The recoil ejection of CuBr from the surface of (111)-oriented copper with 1.5 × 10¹⁴ bromine atoms/cm² added to its bare surface (kick along the outward normal to the group CuBr as a whole with ligands that it shared with its neighbours, which has 9 Cu-Cu and 2 Br-Cu bonds to the surface and whose Cu lies 2.02 Å below the highest atom, 0.66 nm² cell at 0 K, one trajectory after a recoil of 5.29 eV) was studied in r²SCAN molecular dynamics, where its force on CuBr at 217.18 fs (positive back toward the surface) equals 0.45 eV/Å and its force on CuBr at 282.95 fs (positive back toward the surface) equals 0.29 eV/Å. Within HSE06-D3(BJ)//r²SCAN+rVV10, the reaction O-GaCl2* + H2O → O-GaCl(OH)* + HCl (co-reactant's ligand exchange; following O-H* + GaCl3 → O-GaCl2* + HCl; the grafted Ga is bonded to one O and one OH of the surface) on InGaZnO4 (amorphous, OH coverage 6.9 nm⁻²) (1.16 nm² supercell) (remark: one patch of a glass that a learned potential made) is found to have a vacuum-referenced LUMO level of the slab after the step and desorption of any gaseous product of -4.64 eV. Beryllium replacing boron (BeB) in zinc-blende boron arsenide (1×10²⁰ cm⁻³ of defects in the -1 charge state, neglecting phonon-carrier scattering) was studied in HSE06 (partly with r²SCAN force constants) + T-matrix and Boltzmann transport (remark: the same calculation in r2SCAN missed its lab check on dopants that give free carriers), where its κ_lat at 300 K with boundary scattering (L = 20 nm) equals 22.2 W m⁻¹ K⁻¹, its κ_lat at 300 K with boundary scattering (L = 100 nm) equals 74.4 W m⁻¹ K⁻¹ and its κ_lat at 300 K with boundary scattering (L = 1000 nm) equals 196 W m⁻¹ K⁻¹. Sn-substitutional Zn in freestanding ML 1T-SnSe2 was studied in HSE06 (remark: such sites, shapes and spins missed their lab check), where its total spin magnetization for charge state -1 equals 1 μB, its shortest Zn–Se bond length, charge state -1 equals 2.62 Å, its q_Bader(Zn), charge state -1 equals 0.87 e, its total spin magnetization for charge state -2 equals 0.0 μB, its shortest Zn–Se bond length, charge state -2 equals 2.71 Å and its q_Bader(Zn), charge state -2 equals 0.93 e.